Computed values

crystal	space group	method	bare conduction-electron plasma energy E_p [eV]	lowest bulk plasmon energy [eV]	solar absorptance α_s (opaque) [%]	VLT (10 nm film) [%]	average interband ε₂ between 800 and 2500 nm
TaNbWMn	#216	r2SCAN	5.55	15.36	38	13	40